Calculated properties

## AlN, nearest-neighbor Si_Al–Ga_Al pair, charge -1, atom: Ga with 4 N at 2.08 to 2.62 Å, part of the defect
r²SCAN results
net Bader charge on Ga in the ground state: 0.56 e

## zinc-blende ZnS, P_S, charge -1, Td symmetry, local vibrational mode: the 2nd highest of 2, mostly of atoms other than the defect's P, in a phonon gap
PBEsol at r2SCAN's lattice results
remark: its lab check passed, but had no case like this
harmonic vibrational frequency (64-site supercell, single k-point): 220 cm-1

## GaN, nearest-neighbor Sn_Ga–Al_Ga pair, charge +1, atom: Al with 4 N at 1.87 to 1.91 Å, part of the defect
r2SCAN ΔSCF results
remark: such values missed their lab check, which had only other elements
Al 2p BE shift referenced to the aluminum-on-gallium defect with charge 0: 0.43 eV
initial-state term of ΔE_B(Al 2p) (reference: Al on the Ga site, defect charge 0): 0.43 eV
Al 2p XPS shift due to final-state effects (referenced to aluminum substituting for gallium in the 0 charge state): 0.00 eV

## a-Ga2O3, Ga atom (bonded to 4 O; 3.66 Å from the defect) at an O vacancy (charge +2; the missing O was bonded to 2 Ga; nearest metals Ga at 2.5 Å, Ga at 2.9 Å, Ga at 3.2 Å, Ga at 3.4 Å and Ga at 3.6 Å)
LAK on r2SCAN geometries results
remark: such values missed their lab check; a learned potential made the glass; includes a lasting rearrangement of the glass
nuclear quadrupole coupling constant C_Q of ⁷¹Ga: 14.8 MHz

## 2H-WSe2 (P63/mmc), interstitial H, net spin 0 μB at charge +1 and 1 μB at charge 0
HISS results
ΔQ in the one-dimensional configuration coordinate diagram (+1/0): 4.17 amu^½ Å
largest shift in atomic position between the relaxed +1 and 0 charge states: 0.21 Å

## initially bare rutile GeO2(110), after replacing 8.4 O per nm² by S, 1.07 nm² cell
r2SCAN+rVV10 results
remark: a rebuilt layer, which a real surface needn't reach; sensitive to the slab's thickness
avg. Bader partial charge, added S on 2 Ge: -0.72 e
average S-Ge distance for added S with 2 bonded Ge neighbors: 2.235 Å

## indium gallium oxide (amorphous, 3 In per 1 Ga), In atom (bonded to 6 O; 3.90 Å from the defect) at an O vacancy (charge 0; the missing O was bonded to 4 In; nearest metals In at 1.7 Å, In at 2.2 Å, In at 2.4 Å, In at 2.8 Å and In at 3.3 Å)
LAK on r2SCAN geometries results
remark: such values missed their lab check, which had only other elements; a learned potential made the glass; it may ionize in a larger cell
¹¹⁵In quadrupole coupling C_Q (eQV_zz/h): -185 MHz

## the aqueous cleavage of the Si-O bond of Si(CF3)(OH)2-OSiH3 (a cluster model of a low-k film or a silane's monolayer) by water (helped by H3PO4), 3 further explicit waters, etchant at 1 mol/L, associative path
ωB97M-V/SMD//B3LYP-D4 results
remark: this method missed its lab check
overall free-energy barrier ΔG‡ (25 °C, largest climb from the reactants or any earlier minimum): 54.1 kJ mol⁻¹
log10 of the per-bond transition state theory rate in s⁻¹ at 25 °C in 1 M etchant: 3.3
log k_2 (Eyring, per bond, k_2 in M⁻¹ s⁻¹, 25 °C, infinite dilution): 3.3

## dried amorphous SiO2, with strained, exposed Si and 1.4 free OH per nm², C atom (bonded to O and Co; one of 2 alike) of intact adsorbed CoCp(CO)2, coverage 0.69 per nm²
r2SCAN+rVV10 results
remark: one small patch, and a learned potential made the glass; the surface is metastable, as it has a lower form; at best metastable, as a reacted form is lower
interatomic distance between bonded C and O atoms: 1.14 Å
interatomic distance between bonded C and Co atoms: 1.74 Å
height above the topmost non-hydrogen atom of the adsorbate-free surface: 0.6 Å

## vapor-phase conversion of TaH2I3 and BH3 into TaH3I2 and BH2I by exchange of ligands
PBE0-D3(BJ)//ωB97X-D3(BJ) results
remark: not checked against measurements
molar reaction enthalpy Δ_rH at T = 298 K: 80.1 kJ mol⁻¹

## gas-phase electron-impact dissociative ionization e + NbF5(OH2) → NbF5⁺ + H2O + 2e
CCSD(T)//ωB97X-D3(BJ) results
remark: not checked against measurements
thermochemical onset at 0 K: 14.10 eV

## HfO2 with the monoclinic P21/c structure and dual cation substitution by Y (6.25%) and W (3.12%), stress-free, one quasi-random Hf29Y2WO64 cell
LDA results
remark: not checked against measurements
mean optical dielectric constant: 5.05

## In-Ga-Zn oxide (amorphous, 1:4:1 metal atomic ratio), O atom (bonded to 3 Ga at 1.86 to 1.88 Å), defect-free, quenched sample 3
r2SCAN with semicore states results
remark: such values missed their lab check; a learned potential made the glass
¹⁷O NMR quadrupolar coupling parameter C_Q: 5.16 MHz

## bare, unpassivated (110) GaAs, C atom (bonded to 3 H and N; one of 10 alike) of intact adsorbed Ta(NMe2)5, coverage 0.74 per nm²
PBEsol ΔSCF on r2SCAN+rVV10 geometries results
remark: not checked against measurements
carbon 1s core-level binding-energy shift relative to C bonded to 3 H and N in gaseous Ta[N(CH3)2]5: -0.32 eV

## the aqueous cleavage of the Si-O bond of SiF2-O in the ring SiF2O(SiH2O) (a cluster model of strained SiO2) by HF with H3O⁺, 3 further explicit waters, etchant at 1 mol/L, its parts already together, associative path
DLPNO-CCSD(T)/CBS//B3LYP-D4 plus ωB97M-V/SMD solvation results
remark: this method missed its lab check; the change with temperature is unreliable; rough, as its top isn't a saddle
lg(k/s⁻¹) per bond from Eyring theory at 80 °C and c(preassociated etchant) = 1 mol/L: 5.8

## rhombohedral Bi2Se3 (R-3m, rhombohedral), Cl_i
HSE06 results
remark: a lower state may be missing; the guest may have taken a host atom's site; spin-orbit coupling matters here, and is left out; this method missed its lab check
trap level E_t − E_v (1−/1+): 0.45 eV
trap depth E_c − E_t (1−/1+): 0.39 eV